DFT results

Formula	System	Theory	Remark	Result
N$_2$ adsorbed on silicon (100)-(2×1) terminated with one H per dimer atom	associative (non-dissociative) adsorption at 0.85 nm⁻²	r2SCAN+rVV10	-	surface deformation energy 0.00 eV; E$_{def}$(adsorbate) 0.00 eV; interaction energy between the deformed adsorbate and the deformed surface -0.10 eV; nonlocal dispersion contribution to the adsorption energy -0.09 eV; zero-point vibrational energy difference upon adsorption 0.02 eV; ω$_{max}$ of the adsorbate (harmonic) 2423 cm^-1
SiMe3(NMe2) adsorbed on hydroxylated anatase TiO2(001), with 4.7 terminal OH per nm²	associative (non-dissociative) adsorption at 0.78 nm⁻²	r2SCAN+rVV10	the real surface's reconstruction is left out; at best metastable, as a reacted form is lower in r2SCAN+rVV10	surface deformation energy 0.66 eV; E$_{def}$(adsorbate) 0.23 eV; interaction energy between the deformed adsorbate and the deformed surface -1.85 eV; nonlocal dispersion contribution to the adsorption energy -0.58 eV
AlMe2(OiPr) adsorbed on α-cristobalite SiO2(101) with 2.4 OSiMe3 and 2.4 OH per nm²	associative (non-dissociative) adsorption at 0.61 nm⁻²	r2SCAN+rVV10	distant slab atoms move, so it may depend on the cell's size; one of several forms of this termination	surface deformation energy 0.48 eV; E$_{def}$(adsorbate) 0.27 eV; interaction energy between the deformed adsorbate and the deformed surface -1.89 eV; nonlocal dispersion contribution to the adsorption energy -0.71 eV
SiMe3Cl adsorbed on hydroxylated wurtzite ZnO(10-10), with 3.0 terminal OH, 3.0 bridging OH and 3.0 H2O per nm²	coverage 0.75 per nm², intact	r2SCAN+rVV10	at best metastable, as a reacted form is lower in r2SCAN+rVV10	surface deformation energy 0.03 eV; E$_{def}$(adsorbate) 0.01 eV; interaction energy between the deformed adsorbate and the deformed surface -0.59 eV; nonlocal dispersion contribution to the adsorption energy -0.33 eV
CF$_4$ adsorbed on the clean, buckled-dimer Ge(100)-p(2×2) surface	associative (non-dissociative) adsorption at 0.78 nm⁻²	r2SCAN+rVV10	-	surface deformation energy 0.00 eV; E$_{def}$(adsorbate) 0.00 eV; interaction energy between the deformed adsorbate and the deformed surface -0.22 eV; nonlocal dispersion contribution to the adsorption energy -0.17 eV; zero-point vibrational energy difference upon adsorption 0.01 eV; ω$_{max}$ of the adsorbate (harmonic) 1248 cm^-1
Hf(NEtMe)4 adsorbed on a free sheet of graphene	coverage 0.77 per nm², intact	r2SCAN+rVV10	-	surface deformation energy 0.00 eV; E$_{def}$(adsorbate) 0.08 eV; interaction energy between the deformed adsorbate and the deformed surface -0.88 eV; nonlocal dispersion contribution to the adsorption energy -0.64 eV
NF$_3$ on clean CoSi$_2$(111) with a Si-Co-Si trilayer termination	associative (non-dissociative) adsorption at 0.91 nm⁻²	r2SCAN+rVV10	at best metastable, as a reacted form is lower in r2SCAN+rVV10	surface deformation energy 0.00 eV; E$_{def}$(adsorbate) 0.00 eV; interaction energy between the deformed adsorbate and the deformed surface -0.17 eV; nonlocal dispersion contribution to the adsorption energy -0.13 eV; zero-point vibrational energy difference upon adsorption 0.01 eV; ω$_{max}$ of the adsorbate (harmonic) 1033 cm^-1
CO/Ta(110), clean surface	associative (non-dissociative) adsorption at 0.81 nm⁻²	r2SCAN+rVV10	-	surface deformation energy 0.20 eV; E$_{def}$(adsorbate) 1.94 eV; interaction energy between the deformed adsorbate and the deformed surface -5.51 eV; nonlocal dispersion contribution to the adsorption energy -0.20 eV; zero-point vibrational energy difference upon adsorption 0.06 eV; ω$_{max}$ of the adsorbate (harmonic) 1098 cm^-1